Computed values

We ran DFT-HSE06 on Au at a substitutional site neighboring a Fe interstitial in diamond cubic Si (charge -1, spin 2, about Cs symmetry, nucleus: Si with 4 Si at 2.34 to 2.41 Å and 1 Fe at 2.57 Å, 2.57 Å from the atom with the most spin) (remark: the ground state is unsure; the isotropic part lacks core polarization) and found that its isotropic ²⁹Si hyperfine coupling a is -6.40 MHz and its axial ²⁹Si hyperfine coupling b (A∥ = a + 2b) is 0.50 MHz.
We ran DD-PBE0 on HSE06 geometries on a S dopant on an O site neighboring a S dopant on an O site in low quartz (SiO2) (charge +1, spin 1/2, about C2 symmetry, nucleus: Si with 3 O at 1.59 to 1.60 Å and 1 S at 2.15 Å, 2.15 Å from the atom with the most spin, mean of 2 alike) (remark: the isotropic part lacks core polarization) and found that its isotropic ²⁹Si hyperfine coupling a is 1.31 MHz and its axial ²⁹Si hyperfine coupling b (A∥ = a + 2b) is -1.21 MHz.
We ran r²SCAN on HSE06 geometries on a C-on-Si antisite defect neighboring a Mg dopant on a Si site in 4H-SiC (P63mc, no. 186) (4H polytype, charge +1, spin 3/2, on the hexagonal site of Si and the quasi-cubic site of Si, about Cs symmetry, nucleus: Si with 4 C at 1.85 to 1.88 Å, 1.85 Å from the atom with the most spin, mean of 2 alike) (remark: the isotropic part lacks core polarization) and found that its isotropic ²⁹Si hyperfine coupling a is 17.0 MHz and its axial ²⁹Si hyperfine coupling b (A∥ = a + 2b) is -0.62 MHz.
We ran PBEsol on HSE06 geometries on a Si-on-Hf antisite defect neighboring a Hf vacancy in HfSiO4 (I41/amd, no. 141) (charge 0, spin 1, about C1 symmetry, nucleus: Si with 4 O at 1.60 to 1.70 Å, 4.42 Å from the atom with the most spin) (remark: the isotropic part lacks core polarization) and found that its isotropic ²⁹Si hyperfine coupling a is 14.2 MHz and its axial ²⁹Si hyperfine coupling b (A∥ = a + 2b) is -0.38 MHz.
When a Ga dopant on a Zr site neighboring a Si dopant on a Zr site in baddeleyite (ZrO2) (charge 0, spin 1/2, about C1 symmetry, nucleus: Si with 4 O at 1.64 to 1.66 Å, part of the defect, 2.88 Å from the atom with the most spin) is calculated with r²SCAN on HSE06 geometries (remark: a lower, rearranged state exists; the isotropic part lacks core polarization), the isotropic ²⁹Si hyperfine coupling a is 19.7 MHz and the axial ²⁹Si hyperfine coupling b (A∥ = a + 2b) is -0.56 MHz.
We ran PBEsol on HSE06 geometries on a Hg dopant on a Si site in zinc-blende Si0.5Ge0.5 (F-43m, no. 216) (an ordered alloy, charge 0, spin 1, about C3v symmetry, nucleus: Si with 4 Ge at 2.37 to 2.40 Å, 4.78 Å from the atom with the most spin, mean of 3 alike) (remark: the ground state is unsure; the isotropic part lacks core polarization) and found that its isotropic ²⁹Si hyperfine coupling a is -2.58 MHz and its axial ²⁹Si hyperfine coupling b (A∥ = a + 2b) is -1.09 MHz.
When a Ni dopant on a Si site in sinoite (Si2N2O) (charge +1, spin 5/2, about C1 symmetry, nucleus: Si with 1 O at 1.61 Å and 3 N at 1.70 to 1.75 Å, 3.06 Å from the atom with the most spin) is calculated with DD-PBE0 on HSE06 geometries (remark: the isotropic part lacks core polarization), the isotropic ²⁹Si hyperfine coupling a is 4.60 MHz and the axial ²⁹Si hyperfine coupling b (A∥ = a + 2b) is -0.25 MHz.
When a C dopant on a Si site neighboring a Ge dopant on a Si site in beta-Si3N4 (charge +1, spin 1/2, about C1 symmetry, nucleus: Si with 4 N at 1.72 to 1.73 Å, 1.72 Å from the atom with the most spin) is calculated with PBEsol on HSE06 geometries (remark: the isotropic part lacks core polarization), the isotropic ²⁹Si hyperfine coupling a is 23.4 MHz and the axial ²⁹Si hyperfine coupling b (A∥ = a + 2b) is 0.78 MHz.